compound  symmetry  system  functional  remark  result
ilmenite TiSnO$_3$  -  at a temperature of 300 K  r2SCAN+rVV10  -  lattice thermal conductivity κ$_L$ 11 W/m·K; lattice contribution to thermal conductivity in the isotopically pure limit 11 W/m·K; κ$_L$ at 100 nm grain size 4.7 W/m·K; thermal diffusivity of the lattice 5.0 mm²/s; constant-volume heat capacity 2.12 MJ/(m³ K); C$_v$-weighted anharmonic phonon linewidth as % of frequency 3.2
SnNbMoO6  P42nm  -  r2SCAN+U and HSE06  signs depend on the cell's orientation  piezoelectric modulus e$_{15}$ 0.47 C/m2; piezoelectric modulus e$_{31}$ 0.48 C/m2; piezoelectric modulus e$_{33}$ 0.02 C/m2
Zr2Se3S3  Pm  -  r2SCAN and r2SCAN+rVV10  signs depend on the cell's orientation  11 component of the linear electro-optic tensor r 3.41 pm/V; 51 component of the linear electro-optic tensor r -0.61 pm/V; 13 component of the linear electro-optic tensor r -0.47 pm/V; 31 component of the linear electro-optic tensor r -0.42 pm/V; 33 component of the linear electro-optic tensor r -0.31 pm/V; 53 component of the linear electro-optic tensor r -0.29 pm/V
orthorhombic H4 O4 P2 Zn1  Pmma  -  r2SCAN+rVV10  -  F$_{vib}$(50 K) 145 meV atom⁻¹; F$_{vib}$(100 K) 143 meV atom⁻¹; F$_{vib}$(200 K) 135 meV atom⁻¹; F$_{vib}$(298 K) 121 meV atom⁻¹; F$_{vib}$(600 K) 54 meV atom⁻¹; F$_{vib}$(1000 K) -79 meV atom⁻¹